We ran r2SCAN + T-matrix and Boltzmann transport on interstitial Fe in 4H-SiC (space group P63mc) (4H polytype, neutral, 2 unpaired electrons, 1e20 defects/cm³, averaged over directions) (remark: this method missed its lab check; leaves out scattering by the defect's spin or reorientation; rough, as an atom is too loosely held to be harmonic) and found that its lattice contribution to the thermal conductivity at 200 K is 235 W/(m·K), its lattice contribution to the thermal conductivity at 400 K is 111 W/(m·K) and its lattice contribution to the thermal conductivity at 600 K is 78.1 W/(m·K).